First-principles data

Within r2SCAN+U, Cu2MoO5 (I4_1/a, tetragonal) is found to have a maximum altermagnetic spin splitting of 0.58 eV, an avg. altermagnetic splitting ΔE_avg of 0.157 eV and an energy of the lowest non-altermagnetic order relative to the lowest altermagnetic order of 1.4 meV per magnetic atom.

Fe6AlTi4O16(AsO4) (C2, monoclinic) was studied in r2SCAN+U, where its maximum altermagnetic spin splitting equals 0.35 eV, its avg. altermagnetic splitting ΔE_avg equals 0.140 eV and its energy of the lowest non-altermagnetic order relative to the lowest altermagnetic order equals 1.4 meV per magnetic atom.

rutile MnF2 (P42/mnm) was studied in r2SCAN+U, where its maximum altermagnetic spin splitting equals 0.24 eV, its avg. altermagnetic splitting ΔE_avg equals 0.058 eV and its energy of the lowest non-altermagnetic order relative to the lowest altermagnetic order equals 5.2 meV per magnetic atom.

Within DFT-r2SCAN, Sc2CrMoN4 (C2, monoclinic) is found to have a maximum altermagnetic spin splitting of 0.22 eV, an avg. altermagnetic splitting ΔE_avg of 0.049 eV and an energy of the lowest non-altermagnetic order relative to the lowest altermagnetic order of 7.9 meV per magnetic atom.